Simulation summary

PBEsol ΔSCF on r²SCAN+rVV10 geometries run on bare W(110), surface W atom (bonded to 10 W, and to Mo and Cl of the adsorbate; level with the adsorbate-free surface's top heavy atom; one of 2 alike) beside the adsorbed product of the step MoOCl4 → MoOCl3* + Cl*, coverage 0.88 per nm² (remark: its lab check passed, but had no case like this; not fully relaxed in its magnetic state; the product may have lower forms) finished: core-level W 4f7/2 binding energy (from the Fermi level, calibrated to one measured line) = 31.10 eV, core-level W 4f7/2 binding-energy shift (relative to the substrate's own line) = -0.29 eV